Computed values

Within DFT (PBEsol), ordered PbS1.5Se0.25Te0.25 [R3m] (remark: without LO-TO splitting) is found to have a top zone-centre optical mode of 324 cm^-1.
Within DFT (PBEsol), scheelite-type MoCaO4 [I41/a] (+1% (110) biaxial strain) is found to have a minimum optical phonon frequency ω_min at the Γ point (imaginary modes negative) of 102.8 cm^-1.
Within vdW-DF3-opt1, ZrHf3N [Pm-3m] (remark: without LO-TO splitting) is found to have a top zone-centre optical mode of 497 cm^-1.
CdSiP2 [I-42d] (+1.5% uniaxial strain along [100]) was studied in DFT (PBEsol), where its minimum optical phonon frequency ω_min at the Γ point (imaginary modes negative) equals 64.19 cm^-1.
Cs2SeI4 [I4/mmm] was studied in r2SCAN meta-GGA, where its mean atomic volume equals 52.8 Å³ per atom.
Within DFT (PBEsol), MgHfAu4Zn2 [P4/mmm] is found to have a bulk modulus B0 of 128 GPa.
Within DFT (PBEsol), ordered Ta1.5Nb0.5WRu [Pmm2] (remark: without LO-TO splitting) is found to have a top zone-centre optical mode of 238 cm^-1.
Te2AsPSe [C2/m] was studied in HSE06+D3(BJ) (remark: doubtful: it includes the strain energy of another functional's geometry), where its mixing enthalpy with respect to R-3m Te2As2Se and R-3m Te2P2Se equals 9.152 meV per atom.
SrIrGe2 [R-3m] (+2.25% biaxial strain in the (0001) plane, other dimensions held) was studied in DFT-LDA, where its calculated E_gap equals 0.00 eV.
Within DFT (PBEsol), Sn3OsFe2Nb3Li3 [Imm2] (remark: doubtful) is found to have a me* of 0.39 m_e.
Within PET-OMat-S (machine-learned potential), Mo3B4 [Immm] is found to have a ΔHf of -0.43 eV/atom.
ordered CdGeP1.5Sb0.5 [C2] was studied in r2SCAN meta-GGA (remark: without LO-TO splitting), where its top zone-centre optical mode equals 364 cm^-1.